Computed values

CaPtPdGa5 (Imm2, #44) was studied in DFT (PBEsol), where its volume equals 18.0 Å³ per atom.